Simulation summary

Compound, Symmetry, System, Functional, Remark, Result
AlN(101̄0) with one NH₂ on each surface Al atom and one H on each surface N atom, -, "C atom (in C6H18HfN3; bonded to 3 H and N; one of 6 alike) of the adsorbed product of the step N-H* + Hf(NMe2)4 → N-Hf(NMe2)3* + HNMe2, surface coverage 1.08 nm⁻²", PBEsol ΔSCF on r2SCAN+rVV10 geometries, not checked against measurements; the product may have lower forms, C 1s ΔBE (ref.: C bound to 3 H and 1 N in gaseous Hf[N(CH3)2]4) -1.58 eV
cubic zinc monosulfide (ZnS), F4̄3m, "(111) CTB, rotation twin, stretched 3% perpendicular to the twin plane, work against the corresponding constant stress counted", r2SCAN meta-GGA, not checked against measurements, fault energy per unit area 2.9 mJ/m²
amorphous InGaZnO4 with 6.9 OH per nm², -, "reaction C3H9OSi* + H* → C3H10OSi at a full inhibitor layer of (dimethylamino)trimethylsilane (bound by SiMe3(NMe2) + H* → SiC3H9* + C2H7N; 3.4 per nm²), 1.16 nm² cell", transition-state theory on r2SCAN+rVV10, this method missed its lab check on layers' densities and losses; one patch of a glass that a learned potential made; the saddle may be that of another motion; the slab has a lower form, "Arrhenius E_a,fwd at 250 °C 1.59 eV; log10 of the forward Arrhenius prefactor in s⁻¹ at 250 °C 13.4; decadic logarithm of the rate constant for the forward step in s⁻¹ at 250 °C -1.9; log10 of the reverse rate constant in s⁻¹ at 250 °C 10.9"
YAG (yttrium aluminium garnet), Ia3̄d, "Ge(Al), 24d site, 4-fold O coordination, mean distance 1.77 Å", r2SCAN meta-GGA, this charge state isn't settled, "net atomic charge of Ge from Bader analysis, defect charge state +1 2.43 e; net atomic charge of Ge from Bader analysis, defect charge state -1 1.31 e"
gas-phase reaction Ru(mmp)3 → Ru(mmp)2 + mmp, -, mmp: 1-methoxy-2-methyl-2-propoxo, PBE0-D3(BJ), not checked against measurements, "bond dissociation enthalpy at 298 K 268.7 kJ/mol; ΔrS(298 K, 1 bar) 236 J/(mol K)"
the coincidence interface of Cu(111) with Ti-terminated TiN(111), -, "matched at 4:3 surface cells, rotated by 30°, TiN strained by -2.4% and -2.4%", r2SCAN+rVV10, not checked against measurements; an idealized interface, "cleavage work within the copper, leaving the interfacial copper layer attached 3.58 J/m2"
the reaction Al(CH3)2* + WBr5* → Al(CH3)2Br* + WBr4* on W(110), -, -, RPBE//rev-vdW-DF2, "close to its periodic image, so may depend on the cell's size; only an estimate, as no saddle converged; a reactant or product has no intact minimum", E_a relative to separately adsorbed reactants 0.14 eV
α-cristobalite SiO₂(101) surface with 4.9 single silanol groups per nm², -, "F atom (in CF2; bonded to C; one of 2 alike) of reacted CF2 (turned into CHF2O (with OH from the slab, on Si)), surface coverage 0.61 nm⁻²", r2SCAN on r2SCAN+rVV10 geometries, other products may be lower, "ground-state Bader charge of F -0.67 e; F Bader charge (core-hole state, incl. hole charge) 0.06 e; Bader electrons gained by the adsorbate upon core-hole creation (overestimates the charge transfer) 0.27; difference between the highest and lowest initial-state F 1s shifts of like atoms 0.06 eV"
InGaZnO₄ (R3m) containing 1.4×10²¹ cm⁻³ of Sn_Ga defects (11.1% of Ga sites), -, "host crystal with unmixed Ga and Zn layers at its undoped r2SCAN lattice constants, regularly spaced neutral dopants, without spin-orbit effects", r2SCAN meta-GGA, not checked against measurements, calculated intrinsic band gap of the host material 1.749 eV
CH₃C(C)CHC(C)CH₃ on N-precovered Ru(0001) (3.9 N/nm²), -, surface cell area 1.02 nm², r2SCAN+rVV10//rev-vdW-DF2, "the same calculation in rev-vdW-DF2 missed its lab check on clean surfaces; the layer rearranges into a higher form than its reference, and a lower one may exist; the search may have missed a lower arrangement of the layer", formation energy relative to CH₄(g) and H₂(g) 6.34 eV; change in adsorption energy relative to the clean surface (positive = weaker binding) 1.10 eV
"a 3-atom Ag cluster on TiN(111), with a full layer of NH in the places of the next N", -, lowest heaped or upright form, r2SCAN+rVV10, an idealized termination, minimum Ag–Ag distance within the cluster 2.62 angstrom; d_min to surface N 2.23 angstrom; net Bader charge of the cluster 0.45 e; cluster net spin magnetic moment from Hirshfeld analysis 0.0 μ_B; cluster adhesion energy referenced to the unrelaxed gas-phase cluster in its supported shape (positive means bound) 1.77 eV
gaseous Mo(EtCp)(CO)2(NO), -, -, PBE0-D3(BJ), -, "dipole moment of the molecule, μ 4.10 D; energy of the highest-lying occupied molecular orbital -6.31 eV; calculated HOMO-LUMO separation 4.57 eV; zero-point correction 437.1 kJ/mol; S° at T = 298 K 500 J/(mol K); ω of the strongest IR band (harmonic) 1827 cm-1"
extra H atom at an interstitial site near the amorphous Al₂O₃/amorphous In₃GaZn₂O₈ interface, -, "0.5 Å from interface 1 in a-In₃GaZn₂O₈, bonded to 1 O for q = +1 and to 1 Ga + 1 Zn for q = -1", HISS, one site in one model; a metastable level in HSE06; the same calculation in HSE06 missed its lab check, 0/-1 CTL referenced to the VBM of amorphous In₃GaZn₂O₈ 2.56 eV
decomposition of chemisorbed or physisorbed CH₃NC(CH₃)NCH₂ to surface-bound CH₃NC(CH₃)NCH and H on Co/Si-terminated CoSi(100), -, -, RPBE//rev-vdW-DF2, -, "intrinsic activation energy of the surface step, from the adsorbed reactant 0.97 eV; transition-state energy referenced to the vapor-phase reactant -0.85 eV"
gas-phase proton-transfer reaction SiH₂I₂ + N₂H₄ → SiHI₂NHNH₂ + H₂, -, -, PW6B95-D3(BJ)//ωB97X-D3(BJ), -, 298 K reaction enthalpy -59.5 kJ/mol
C₂H₄ adsorbed on the (110) facet of Mo₃Si with Si as the terminating layer, -, -, detailed balance with unit sticking on optB88-vdW//rev-vdW-DF2, the same calculation in rev-vdW-DF2 missed its lab check on binding energies, log₁₀ of the desorption rate coefficient in s⁻¹ at 200 °C 9.1; log₁₀ of the desorption rate coefficient in s⁻¹ at 300 °C 10.4; log₁₀ of the desorption rate coefficient in s⁻¹ at 400 °C 11.2
Al in place of Hf at the 180° domain wall on (010) in polar orthorhombic (Pca21) HfO2, -, "with the tetragonal pattern reversed and the polar layers in register, which is locally Pbca, charge -1, defect at (0, 0, 0) of the non-polar parent's cell, one defect per 53 Å² of wall, wall moving with oxygen staying in its cation tetrahedron", LDA on r2SCAN+rVV10 geometries, not checked against measurements, energy barrier for moving the defect-free domain wall over the same wall area 1.975 eV
RhH(PF₃)₄/Al(N(CH₃)₂)3/H₂ thermal ALD process for RhAl on Al/Rh-terminated RhAl(110), -, "doses: 10 Pa for 2 s then 100 Pa for 10 s then 100 Pa for 10 s, with 5 s purges", a mean-field microkinetic model on optB88-vdW//rev-vdW-DF2 (worse than guessing on published processes), "this model missed its lab check; growth from the precursor alone may be false; saturation is unsure, as dense layers rebuild the surface; no growth of RhAl, with solid AlP favoured; that may be false, as this functional puts deposition too far uphill; not yet steady", net number of Al atoms deposited per unit area per cycle at 300 °C 0.41 atoms/nm²; net number of Rh atoms deposited per unit area per cycle at 300 °C 0.016 atoms/nm²
clean Si(001)-(2×1) modelled with a four-dimer supercell, -, "reaction AsH3(g) → AsH2* + H* (dissociative adsorption) at the two atoms of one dimer (bare Si and bare Si), 1.18 nm² surface cell", rev-vdW-DF2//r2SCAN+rVV10, not checked against measurements, "pre-reaction adsorption energy, negative when bound -0.85 eV; product energy referenced to the separated reactants -2.29 eV"
"dissociative electron ionisation of an isolated RuOI molecule into RuI⁺, atomic oxygen and 2 outgoing electrons", -, -, r2SCAN-D4//ωB97X-D3(BJ), not checked against measurements; a ground state's spin is unsure, thermochemical reaction threshold ΔE(0 K) 12.87 eV
amorphous phase of In-Ga-Zn-O with 10:1:1 cation stoichiometry, -, "O atom (bonded to 3 In; 2.69 Å from the defect) at an O vacancy (charge 0; the missing O was bonded to 3 In; nearest metals In at 1.4 Å, In at 2.1 Å, In at 2.2 Å, In at 3.2 Å and In at 3.6 Å)", LAK on r2SCAN geometries, such values missed their lab check; a learned potential made the glass, NQCC C_Q for ¹⁷O 4.21 MHz
Cu2O(100) with 5.6 bridging OH per nm² (a model of copper's native oxide), -, "reaction O-H* + Ru(tmm)(CO)3 → O-Ru(CO)3(tmm·H)* (Ru(tmm)(CO)3 = tricarbonyl(trimethylenemethane)ruthenium) at a full inhibitor layer of bis(dimethylamino)dimethylsilane (bound by SiMe2(NMe2)2 + H* → SiC4H12N* + C2H7N; 1.4 per nm²), 1.43 nm² cell", r2SCAN+rVV10, -, Bader net atomic charge of the reacting O at the saddle point -1.12 e; Bader net atomic charge of the reacting H at the saddle point 0.43 e; Bader net atomic charge of the reacting Ru at the saddle point 1.03 e; Bader net atomic charge of the reacting C at the saddle point -0.20 e
amorphous In-Zn-O with In:Zn = 1:2, -, "In atom (bonded to 6 O; 3.82 Å from the defect) at interstitial H (charge -1; as a hydroxyl; nearest metals Zn at 2.4 Å, Zn at 2.5 Å, In at 2.6 Å, In at 2.6 Å and In at 2.8 Å)", r2SCAN meta-GGA, "such values missed their lab check, which had only other elements; a learned potential made the glass; it may ionize in a larger cell; metals trap two of the electrons, and in HSE06 such forms are almost never as stable as charge +1; includes a lasting rearrangement of the glass", ¹¹⁵In nuclear quadrupole coupling constant (C_Q) 297 MHz; quadrupolar asymmetry parameter η_Q 0.87
reactant complex of the gas-phase insertion WH2Cp2 + SiCl2 → WH(SiHCl2)Cp2, -, spin singlet, ωB97X-D3(BJ), -, W-H bond length (bond that breaks during the reaction) 1.73 angstrom; W-H Mayer bond order (bond broken by the reaction) 0.64; W–Si separation for the bond created by the reaction 3.03 angstrom; Mayer bond index of the W-Si bond that the reaction creates 0.45; Si–H separation for the bond created by the reaction 1.86 angstrom; Mayer bond index of the Si-H bond that the reaction creates 0.25